With rev-vdW-DF2, we obtain for the band of the umbrella of CH3 bonded to C (mixed with the wag of CH2 bonded to C and N; one mode per cell) at the reacting site after the step N-Hf(NH2)(NEtMe)2* + NH3 → N-Hf(NH2)2(NEtMe)* + HNEtMe (earlier: Hf(NEtMe)4 binds at N-H and loses NEtMe as HNEtMe, then NH3 replaces the grafted group's NEtMe with NH2, releasing HNEtMe) on β-Si3N4(0001) functionalized with NH2 at 6.0/nm² and NH at 6.0/nm² (1.5 nm² cell) (remark: such values missed their lab check in r2SCAN+rVV10; the product may have lower forms) a harmonic wavenumber of 1332 cm-1.

With rev-vdW-DF2, we obtain for the band of the O-H stretch of weakly hydrogen-bonded OH bonded to two Zn (one mode per cell) at the reacting site after the step O-H* + TiCl4 → O-TiCl3* + HCl on amorphous InGaZnO4 with 6.9 OH/nm² (1.2 nm² cell) (remark: such values missed their lab check in r2SCAN+rVV10; one small patch, and a learned potential made the glass; the product may have lower forms) a harmonic wavenumber of 3634 cm-1.

Calculations on the band of the Si-O stretch of OH bonded to Si (mixed with the motion of the slab's own bonds; bend of CH bonded to two C and Ir; one mode per cell) at the reacting site after the step O-H* + Ir(MeCp)(chd) → O-Ir(chd)* + MeCpH (chd = 1,3-cyclohexadiene) on alpha-cristobalite SiO2 (101) surface carrying 4.9 × 10¹⁴ single silanols/cm² (1.6 nm² cell) with r2SCAN+rVV10 (remark: such values missed their lab check in r2SCAN+rVV10; the product may have lower forms) yield a harmonic wavenumber of 975 cm-1.

With PBEsol at r2SCAN's lattice, we obtain for a Si_Ga-Zn_Ga pair in CuAu-I ordered InGaAs2 (In and Ga in alternate (001) planes (the real alloy is mostly random), charge 0, Cs symmetry, local vibrational mode: the 2nd highest of 3, mainly a stretch of As-Si) a harmonic wavenumber (64-site cell, one k-point) of 344 cm-1.

Calculations on the band of the bend of OH bonded to two Hf (the 3rd highest in wavenumber of 4 such; one mode per cell) at the reacting site after the step O-H* + SiCl4 → O-SiCl3* + HCl on hydroxylated m-HfO2(-111) with 2.3 terminal and 2.3 bridging OH groups per nm² (1.3 nm² cell) with rev-vdW-DF2 (remark: such values missed their lab check in r2SCAN+rVV10; the product may have lower forms; less sure, as it couples to atoms that were held) yield a harmonic wavenumber of 837 cm-1.

Calculations on C on Ge's site next to Sb on Ge's site in diamond-cubic Ge (Fd-3m) (at the measured lattice, charge +1, C3v symmetry, local vibrational mode: the 2nd highest of 2) with HSE yield a harmonic wavenumber (64-site cell, one k-point) of 493 cm-1.

With PBEsol at r2SCAN's lattice, we obtain for a C_Al-Cl_O pair in alpha-Al2O3 (charge +1, C1 symmetry, local vibrational mode: the 2nd highest of 3) (remark: its lab check passed, but had no case like this) a harmonic wavenumber of 1008 cm-1.

Calculations on the band of the bend of CH bonded to two C and Ru (the 2nd highest in wavenumber of 6 such; one mode per cell) at the reacting site after the step RuCp2 → C10H9Ru* + H* (RuCp2 dissociates at a C-H bond of a ring) on bare Ru(0001) surface (1.0 nm² cell) with r2SCAN+rVV10 (remark: such values missed their lab check in r2SCAN+rVV10; the product may have lower forms) yield a harmonic wavenumber of 1270 cm-1 and a harmonic wavenumber with D in place of H of 996 cm-1.

With r2SCAN+rVV10, we obtain for the band of the rock of CH3 bonded to Al (mixed with the Al-C stretch of CH3 bonded to Al; 2 modes per cell) at the reacting site after the step AlMe3 → AlMe2* + Me* on bare Rh(111) surface (1.0 nm² cell) (remark: such values missed their lab check in r2SCAN+rVV10; the product may have lower forms) a harmonic wavenumber (intensity-weighted mean) of 651 cm-1 and a harmonic wavenumber with D in place of H of 511 cm-1.

With GGA-PBEsol, we obtain for the band of the bend of SiH bonded to two Cl and Si (the higher in wavenumber of 2 such; one mode per cell) at the reacting site after the step SiHCl3(g) → SiHCl2* + Cl* (at the two atoms of one dimer (bare Si and bare Si)) on otherwise Cl-covered Si(001)-2×1 (2.4 nm² cell) (remark: the product may have lower forms) a harmonic wavenumber of 736 cm-1.

Calculations on the band of the umbrella of CH3 bonded to Ga (2 modes per cell) at the reacting site after the step GaMe3 → GaMe2* + Me* on bare Ir(111) (1.0 nm² cell) with GGA-PBEsol (remark: such values missed their lab check in r2SCAN+rVV10; the product may have lower forms) yield a harmonic wavenumber (intensity-weighted mean) of 1112 cm-1.